Calculated properties

MgRu2Sn [Fm-3m]; DFT (r2SCAN); ρ_calc: 9.22 g/cc; E_compound − E_competing phases: 41 meV atom⁻¹; atomization energy per atom: 4.51 eV/atom; N(EF): 0.84 per eV per atom
InBeF3 (010) surface [No. 29]; r2SCAN+rVV10; E_surf: 0.1 J/m²